crystal; case; functional; remark; W 4f7/2 XPS peak position on a Fermi-referenced binding-energy scale calibrated with one measured line [eV]; W 4f7/2 chemical shift referenced to the substrate's own W 4f7/2 line [eV]
bare W(110); "surface W atom (bonded to 10 W, and to Cl of the adsorbate; level with the adsorbate-free surface's top heavy atom; one of 3 alike) beside reacted SiMe3Cl (split into C3H9Si (on W) and Cl (on W)), coverage 0.88 per nm²"; RPBE ΔSCF on r²SCAN+rVV10 geometries; "its lab check passed, but had no case like this; other products may be lower"; 31.24; -0.16